Ta2HfS2Se4 in #156, (0001) biaxial strain, ε = +1.5% / r²SCAN+D3(BJ) / lattice parameter a 3.522 Å / cell length c 19.56 Å / theoretical density 7.271 g/cm^3 / average nearest-neighbor distance 2.593 Å / shortest S–X distance (X in the first shell) 2.556 Å / longest S–X distance (X = first-shell neighbor) 2.557 Å
SnInCa in #194 / HISS (remark: doubtful) / density of states within about 0.2 eV of the Fermi energy 0.259 states/eV per atom